Simulation summary

r2SCAN meta-GGA run on Sr2Ir2Ge2B (space group C2/m) finished: electrons per atom (filled shells, Ir 5d) = 8.1, band centre from the Fermi level (filled shells, Ir 5d) = -3.50 eV, electrons per atom (filled shells, Ge 4s) = 1.6, band centre from the Fermi level (filled shells, Ge 4s) = -8.86 eV, electrons per atom (filled shells, Ge 4p) = 3.2, band centre from the Fermi level (filled shells, Ge 4p) = -3.13 eV
r2SCAN meta-GGA run on ZnGa4Al15 (space group P4/mmm) finished: electrons per atom (filled shells, Zn 3d) = 9.9, band centre from the Fermi level (filled shells, Zn 3d) = -7.97 eV, electrons per atom (filled shells, Ga 4s) = 1.1, band centre from the Fermi level (filled shells, Ga 4s) = -5.99 eV, electrons per atom (filled shells, Ga 4p) = 2.2, band centre from the Fermi level (filled shells, Ga 4p) = -4.43 eV
r2SCAN meta-GGA run on La2PtCu3 (space group Fmmm) finished: electrons per atom (filled shells, Cu 3d) = 9.7, band centre from the Fermi level (filled shells, Cu 3d) = -3.09 eV
r²SCAN+rVV10 run on AlNSBr3 (space group P2_1/c) finished: electrons per atom (filled shells, Al 3p) = 1.0, band centre from the valence band top (filled shells, Al 3p) = -2.77 eV, electrons per atom (filled shells, N 2p) = 3.7, band centre from the valence band top (filled shells, N 2p) = -5.21 eV, electrons per atom (filled shells, S 3p) = 3.0, band centre from the valence band top (filled shells, S 3p) = -4.47 eV
r²SCAN+rVV10 run on Y2SnAs (space group R-3m) finished: electrons per atom (filled shells, Y 4d) = 2.0, electrons per atom (filled shells, Sn 5s) = 1.4, band centre from the Fermi level (filled shells, Sn 5s) = -7.14 eV, electrons per atom (filled shells, Sn 5p) = 2.9, band centre from the Fermi level (filled shells, Sn 5p) = -1.70 eV, electrons per atom (filled shells, As 4s) = 1.5
r2SCAN meta-GGA run on SrMg4Ag (space group Pmma) finished: electrons per atom (filled shells, Ag 4d) = 9.9, band centre from the Fermi level (filled shells, Ag 4d) = -5.46 eV
r2SCAN meta-GGA run on SrRh3C (space group Pm-3m) finished: electrons per atom (filled shells, Rh 4d) = 8.3, band centre from the Fermi level (filled shells, Rh 4d) = -2.25 eV, electrons per atom (filled shells, C 2p) = 3.2, band centre from the Fermi level (filled shells, C 2p) = -5.17 eV
r2SCAN meta-GGA run on spinel CuCrTiS4 (space group Imma) finished: electrons per atom (filled shells, S 3p) = 4.7, band centre from the Fermi level (filled shells, S 3p) = -3.75 eV
r2SCAN meta-GGA run on Ca4Mg3Zn (space group P4/mmm) finished: electrons per atom (filled shells, Zn 3d) = 10, band centre from the Fermi level (filled shells, Zn 3d) = -7.12 eV
r2SCAN meta-GGA run on PtAgSb (space group F-43m) finished: electrons per atom (filled shells, Pt 5d) = 9.1, band centre from the Fermi level (filled shells, Pt 5d) = -3.45 eV, electrons per atom (filled shells, Ag 4d) = 9.8, band centre from the Fermi level (filled shells, Ag 4d) = -4.58 eV, electrons per atom (filled shells, Sb 5s) = 1.7, band centre from the Fermi level (filled shells, Sb 5s) = -9.79 eV
r²SCAN+rVV10 run on SrCaAgSb (space group F-43m) finished: electrons per atom (filled shells, Ag 4d) = 9.9, band centre from the valence band top (filled shells, Ag 4d) = -5.17 eV, electrons per atom (filled shells, Sb 5s) = 1.8, band centre from the valence band top (filled shells, Sb 5s) = -9.65 eV, electrons per atom (filled shells, Sb 5p) = 4.7, band centre from the valence band top (filled shells, Sb 5p) = -2.76 eV
r2SCAN meta-GGA run on Ca2MgRh4Sb3 (space group P-4m2) finished: electrons per atom (filled shells, Rh 4d) = 8.7, band centre from the Fermi level (filled shells, Rh 4d) = -2.52 eV, electrons per atom (filled shells, Sb 5s) = 1.6, band centre from the Fermi level (filled shells, Sb 5s) = -10.31 eV, electrons per atom (filled shells, Sb 5p) = 3.7, band centre from the Fermi level (filled shells, Sb 5p) = -3.89 eV
r²SCAN+rVV10 run on struvite (NH4MgPO4·6H2O) finished: electrons per atom (filled shells, O 2p) = 5.1, band centre from the valence band top (filled shells, O 2p) = -3.03 eV
r²SCAN+rVV10 run on C8H6Br2Cl2CuN4 (space group P21/c) finished: electrons per atom (filled shells, H 1s) = 0.6, band centre from the valence band top (filled shells, H 1s) = -6.60 eV, electrons per atom (filled shells, Br 4p) = 5.6, band centre from the valence band top (filled shells, Br 4p) = -1.51 eV, electrons per atom (filled shells, Cl 3p) = 5.0, band centre from the valence band top (filled shells, Cl 3p) = -3.81 eV
r2SCAN meta-GGA run on CaRh3Si2 (space group P6/mmm) finished: electrons per atom (filled shells, Rh 4d) = 8.5, band centre from the Fermi level (filled shells, Rh 4d) = -2.85 eV, electrons per atom (filled shells, Si 3p) = 2.7, band centre from the Fermi level (filled shells, Si 3p) = -4.12 eV
r2SCAN meta-GGA run on LaFe2SiC (space group Cmcm) finished: electrons per atom (filled shells, La 5d) = 2.3, electrons per atom (filled shells, La 4f) = 0.2, band centre from the Fermi level (filled shells, La 4f) = -2.10 eV, electrons per atom (filled shells, Fe 3d) = 6.7, band centre from the Fermi level (filled shells, Fe 3d) = -2.72 eV, electrons per atom (filled shells, Si 3p) = 3.1
r2SCAN meta-GGA run on YPdPtSi2 (space group P4/nmm) finished: electrons per atom (filled shells, Si 3p) = 2.9, band centre from the Fermi level (filled shells, Si 3p) = -3.99 eV
r²SCAN+rVV10 run on Y4SnBiSe2 (space group P2/m) finished: electrons per atom (filled shells, Bi 6s) = 1.6, band centre from the Fermi level (filled shells, Bi 6s) = -11.38 eV, electrons per atom (filled shells, Bi 6p) = 3.8, band centre from the Fermi level (filled shells, Bi 6p) = -2.73 eV, electrons per atom (filled shells, Se 4p) = 4.7, band centre from the Fermi level (filled shells, Se 4p) = -4.85 eV
r2SCAN meta-GGA run on Zr2Ir3Si5 (space group Ibam) finished: electrons per atom (filled shells, Zr 4d) = 3.1, band centre from the Fermi level (filled shells, Zr 4d) = -2.81 eV, electrons per atom (filled shells, Ir 5d) = 8.1, band centre from the Fermi level (filled shells, Ir 5d) = -4.27 eV, electrons per atom (filled shells, Si 3p) = 2.8, band centre from the Fermi level (filled shells, Si 3p) = -4.87 eV
r²SCAN+rVV10 run on FrCeAgTe3 (space group P2_1/m) finished: electrons per atom (filled shells, Ag 4d) = 9.9, band centre from the valence band top (filled shells, Ag 4d) = -4.02 eV, electrons per atom (filled shells, Ce 5d) = 2.2, electrons per atom (filled shells, Ce 4f) = 1.1, band centre from the valence band top (filled shells, Ce 4f) = -0.99 eV, electrons per atom (filled shells, Te 5s) = 1.7
r2SCAN meta-GGA run on VCoGa (space group P6_3/mmc) finished: electrons per atom (filled shells, Ga 4p) = 2.6, band centre from the Fermi level (filled shells, Ga 4p) = -3.69 eV
r2SCAN meta-GGA run on La3Ga5GeO14 (space group P321) finished: electrons per atom (filled shells, O 2p) = 4.9, band centre from the valence band top (filled shells, O 2p) = -1.77 eV
r2SCAN meta-GGA run on TcO2F (space group Imma) finished: electrons per atom (filled shells, Tc 4d) = 4.6, band centre from the Fermi level (filled shells, Tc 4d) = -4.99 eV, electrons per atom (filled shells, O 2p) = 4.7, band centre from the Fermi level (filled shells, O 2p) = -5.14 eV, electrons per atom (filled shells, F 2p) = 5.6, band centre from the Fermi level (filled shells, F 2p) = -5.61 eV
r2SCAN meta-GGA run on Zr3CoGa5 (space group P-62m) finished: electrons per atom (filled shells, Ga 4p) = 2.3, band centre from the Fermi level (filled shells, Ga 4p) = -3.72 eV
r2SCAN meta-GGA run on Ca2NbPt3Si4 (space group P-4m2) finished: electrons per atom (filled shells, Nb 4d) = 4.5, band centre from the Fermi level (filled shells, Nb 4d) = -2.24 eV, electrons per atom (filled shells, Pt 5d) = 9.0, band centre from the Fermi level (filled shells, Pt 5d) = -4.32 eV, electrons per atom (filled shells, Si 3p) = 3.1, band centre from the Fermi level (filled shells, Si 3p) = -3.61 eV
r2SCAN meta-GGA run on Sr2YNbO6 (space group C2/m) finished: electrons per atom (filled shells, Y 4d) = 1.3, band centre from the valence band top (filled shells, Y 4d) = -2.18 eV, electrons per atom (filled shells, Nb 4d) = 2.5, band centre from the valence band top (filled shells, Nb 4d) = -3.16 eV, electrons per atom (filled shells, O 2p) = 5.0, band centre from the valence band top (filled shells, O 2p) = -1.55 eV
r2SCAN meta-GGA run on Ba4Mg3 (space group I4/mmm) finished: electrons per atom (filled shells, Ba 5p) = 6.0, band centre from the Fermi level (filled shells, Ba 5p) = -14.57 eV
r²SCAN+rVV10 run on C18H17BrO4 (space group P-1) finished: electrons per atom (filled shells, C 2p) = 2.7, band centre from the valence band top (filled shells, C 2p) = -5.34 eV, electrons per atom (filled shells, H 1s) = 0.7, band centre from the valence band top (filled shells, H 1s) = -5.86 eV, electrons per atom (filled shells, O 2p) = 4.2, band centre from the valence band top (filled shells, O 2p) = -4.47 eV
r2SCAN meta-GGA run on Ba2HIO6 (space group Cm) finished: electrons per atom (filled shells, Ba 5p) = 5.9, band centre from the valence band top (filled shells, Ba 5p) = -10.36 eV, electrons per atom (filled shells, H 1s) = 0.3, band centre from the valence band top (filled shells, H 1s) = -6.36 eV, electrons per atom (filled shells, I 5p) = 1.5, band centre from the valence band top (filled shells, I 5p) = -5.50 eV
r²SCAN+U run on CaNiO3 (space group P6_3mc) finished: electrons per atom (filled shells, Ni 3d) = 8.0, band centre from the valence band top (filled shells, Ni 3d) = -3.95 eV, electrons per atom (filled shells, O 2p) = 5.0, band centre from the valence band top (filled shells, O 2p) = -2.69 eV
r2SCAN meta-GGA run on Sr10InRu4O20 (space group I4/m) finished: electrons per atom (filled shells, In 5s) = 0.5, band centre from the Fermi level (filled shells, In 5s) = -7.23 eV, electrons per atom (filled shells, In 5p) = 0.7, band centre from the Fermi level (filled shells, In 5p) = -5.10 eV, electrons per atom (filled shells, Ru 4d) = 5.8, band centre from the Fermi level (filled shells, Ru 4d) = -4.39 eV
r²SCAN+rVV10 run on K2Pd2Tl (space group R-3m) finished: electrons per atom (filled shells, K 3p) = 6.0, band centre from the Fermi level (filled shells, K 3p) = -15.56 eV, electrons per atom (filled shells, Pd 4d) = 9.4, band centre from the Fermi level (filled shells, Pd 4d) = -2.55 eV, electrons per atom (filled shells, Tl 6s) = 1.5, band centre from the Fermi level (filled shells, Tl 6s) = -7.13 eV